Computed values

According to vdW-DF-C09, a sheet of Sn2ZnO3 (+4% biaxial strain in its plane) (remark: doubtful: it relaxed to a cell whose proportions differ from the given one's by over 8%) has an ionization potential of 4.9 eV. At the PBEsol level, a nanosheet of MoSeTe (remark: doubtful) shows an ionization potential of 5.5 eV. At the PBE level, a nanosheet of GeSe shows an ionization potential of 4.5 eV. According to PBEsol, a nanosheet of PtTe2 (uniaxial strain of +2.25% parallel to the shortest primitive vector) has an ionization potential of 4.7 eV. At the PBEsol level, a nanosheet of LaLuGeI2 (remark: doubtful) shows an ionization potential of 4.6 eV. At the PBE level, a nanosheet of Sc2Se3 shows an ionization potential of 5.9 eV. According to LDA, a nanosheet of ScSbSe2Te (in-plane ε_xx = ε_yy = +0.5%) (remark: doubtful) has an ionization potential of 4.9 eV. At the revPBE level, a nanosheet of HfSe2 shows an ionization potential of 5.6 eV. According to PBEsol+D3, a nanosheet of As2S3 (in-plane uniaxial ε = +1%, ⊥ shortest lattice translation) has an ionization potential of 5.5 eV. According to PBEsol, a sheet of InSe has an ionization potential of 6.0 eV. At the BLYP level, a sheet of Sc2Se2Te (+1.5% biaxial strain in its plane) (remark: doubtful) shows an ionization potential of 5.4 eV. According to r2SCAN, a nanosheet of Hf2Ti2S4TeSe3 (uniaxial strain of +0.75% parallel to the shortest primitive vector) (remark: doubtful) has an ionization potential of 5.7 eV. At the PBEsol level, a nanosheet of TeI (in-plane ε_xx = ε_yy = -0.75%) shows an ionization potential of 5.3 eV. According to rSCAN, a nanosheet of AlN has an ionization potential of 5.6 eV. At the PBEsol level, a nanosheet of Bi2Te2S (in-plane ε_xx = ε_yy = +1%) shows an ionization potential of 5.5 eV. According to HSE06@PBE, a nanosheet of Ge4NH4Br (remark: doubtful) has an ionization potential of 5.1 eV. At the PBE level, a sheet of InBr shows an ionization potential of 5.0 eV. At the LDA level, a nanosheet of ZrS2 (in-plane ε_xx = ε_yy = -0.75%) shows an ionization potential of 6.4 eV. At the HSE06 level, a nanosheet of ZrSe2 (using the SnSe2 cell parameters) shows an ionization potential of 6.3 eV. According to PBE, a nanosheet of ordered As2Se1.5S1.5 (uniaxial strain of +2% parallel to the shortest primitive vector) (remark: doubtful) has an ionization potential of 5.4 eV. At the PBEsol level, a nanosheet of SnS shows an ionization potential of 4.5 eV. According to HSE06, a sheet of SbOBr has an ionization potential of 7.3 eV. According to HSE06, a nanosheet of GaAlO3 (remark: doubtful) has an ionization potential of 9.7 eV. According to LDA, a sheet of WMoTe4 (+2% biaxial strain in its plane) has an ionization potential of 5.1 eV. According to HSE03, a nanosheet of SnPtTe4 has an ionization potential of 5.0 eV. At the HSE06@PBE level, a sheet of GeBiSbTe4 (remark: doubtful) shows an ionization potential of 4.8 eV. At the rev-vdW-DF2 level, a nanosheet of WSTe (remark: doubtful) shows an ionization potential of 5.8 eV. At the r2SCAN level, a sheet of In2TeSe (-2% uniaxial strain in its plane, at right angles to a shortest lattice vector) (remark: doubtful) shows an ionization potential of 5.5 eV. According to PBE, a nanosheet of GeSb2Te4 (remark: doubtful) has an ionization potential of 5.1 eV. According to PBE, a sheet of WMoO6 (+1.6% biaxial strain in its plane) (remark: doubtful) has an ionization potential of 8.2 eV. At the PBE level, a sheet of WMoSSe3 (remark: doubtful) shows an ionization potential of 5.1 eV. According to PBE0@PBE, a nanosheet of GaTe (in-plane ε_xx = ε_yy = -0.5%) has an ionization potential of 5.6 eV.